Computed values

GFN1-xTB (tight binding) predicts that TiSeS (space group P-3m1, trigonal) (remark: doubtful: it relaxed to a cell whose proportions differ from the given one's by over 8%) has a density of states within about 0.4 eV of the Fermi energy of 0.785 states/eV per atom.
PBE predicts that neutral boron in an interstitial position (Bᵢ) in Al₂Hf₄CN (space group P-3m1, trigonal) (32-atom cell) has a density of states within about 0.4 eV of the Fermi energy of 0.352 states/eV per atom.